Crystal; Space group; System; Theory; Result
β-O; R-3m; at 1 GPa; HSE06+D3; "average nearest-neighbor distance 1.209 Å; minimum distance from O to its nearest neighbors 1.209 Å; longest O bond length in the first coordination shell 1.209 Å"
Tm2O2Se; P-3m1; on the lattice of Tm2O2S; DFT-PBEsol; "average nearest-neighbor distance 2.323 Å; average distance from the Se site to its 6 nearest neighbors 2.847 Å"
Cu7Pd3; C2/m; +2.4% uniaxial strain along [001], other dimensions held; DFT-r2SCAN; "average nearest-neighbor distance 2.565 Å; minimum distance from Cu to its nearest neighbors 2.549 Å; longest Cu bond length in the first coordination shell 2.719 Å"
Ru2Ni4CoSi4; P3m1; on the lattice of CoNi4Ru2Ge4; DFT-PBEsol; "average nearest-neighbor distance 2.408 Å; average distance from the Si site to its first coordination shell 2.539 Å"
Ni2Pd2CoMn; P2/m; +1.5% uniaxial strain along [010], other dimensions held; DFT-PBEsol; "average nearest-neighbor distance 2.533 Å; minimum distance from Ni to its nearest neighbors 2.509 Å; longest Ni bond length in the first coordination shell 2.883 Å"
CdCN2; P21/c; on the lattice of HgCN2; rev-vdW-DF2; "average nearest-neighbor distance 1.472 Å; average distance from the Cd site to its 2 nearest neighbors 2.212 Å"
Cr3Pd; Pm-3n; on the lattice of V3Pd; DFT-r2SCAN; "average nearest-neighbor distance 2.464 Å; average distance from the Cr site to its 14 nearest neighbors 2.781 Å"
RhAuSe2; P63/mmc; +2.25% shear strain between [0001] and [11-20]; DFT-HSE06; "average nearest-neighbor distance 2.435 Å; minimum distance from Au to its nearest neighbors 2.422 Å; longest Au bond length in the first coordination shell 2.422 Å"